Calculated properties

compound & case & functional & remark & result \\
\hline
N_O in amorphous In-Ga-Zn-O (In:Ga:Zn = 5:1:3) & at an O site originally bonded to Ga at 1.88 Å, In at 2.16 Å, In at 2.18 Å, In at 2.23 Å & DD-PBE0 & a learned potential made the glass; not checked against measurements, and a related check on crystals missed; a single hole may be bound too weakly; one site in one model & transition level below conduction band (+1/0) 0.72 eV; transition level below conduction band (0/-1) 0.80 eV; transition level above valence band (+1/0) 2.06 eV; transition level above valence band (0/-1) 1.98 eV \\
aqueous half-reaction [CuF2(H2O)4] + e⁻ ⇌ [CuF2(H2O)2]⁻ + 2 H2O & - & r2SCAN-D4/SMD//B3LYP-D4 with 12 explicit outer waters & the method's mean absolute error on like measurements is 0.30 V; a structure keeps a stray imaginary mode & standard reduction potential vs SHE -0.07 V \\
bare NiO(100) & reaction Ni* + NbF5(g) → [1 Nb in Ni's place, with 3 F adsorbed]* + NiF2(g) at a top Ni atom (originally bonded to 5 O), 1.38 nm² cell & ωB97M-V//r2SCAN+rVV10 & not checked against measurements & reaction energy of the conversion 0.96 eV \\
an isolated pair of neutral S and Kr atoms & lowest electronic state found, positive if the Kr end is positive & scalar-relativistic r2SCAN & - & dipole moment (0.5 Å apart) 0.68 D; dipole moment (0.6 Å apart) 1.97 D; dipole moment (0.7 Å apart) 2.32 D; dipole moment (0.8 Å apart) 2.27 D; dipole moment (0.9 Å apart) 1.72 D; dipole moment (1 Å apart) 1.59 D \\